Calculations on Li2SrCa2O4 in R3m with r2SCAN yield an average volume per atom of 13 Å³ per atom.

Calculations on NbCo4Be2Si2 in I4/mmm with r2SCAN yield an energy above the convex hull of competing phases of 30 meV per atom and a DOS at E_F of 0.32 per eV per atom.

Calculations on NaLiLu2O4 in Cccm with HSE06 yield an enthalpy of formation of -2.9 eV/atom.

With r2SCAN, we obtain for CdS2O7 in P-1 an average volume per atom of 16 Å³ per atom.

With r2SCAN+rVV10, we obtain for Ba2IrVS6 in P-3m1 a density of 5.35 g/cm3, an energy above the convex hull of competing phases of 62 meV per atom and an energy of cohesion of 4.99 eV/atom.

With r2SCAN, we obtain for AuVS2 in R-3m an enthalpy of formation of -0.8 eV/atom.

Calculations on Rb2WCl6 in Fm-3m with PBE yield a site magnetic moment (max.) of 1.16 μ_B, a volume magnetization μ_0M of 0.09 T, a modulus of the electron spin polarization P(E_F) of 100 % and an E(lowest non-FM order) − E(FM) of 28 meV per magnetic atom.

Calculations on NiFeF6 in P21/c with r2SCAN+U yield a site magnetic moment (max.) of 4.06 μ_B and a volume magnetization μ_0M of 0.00 T.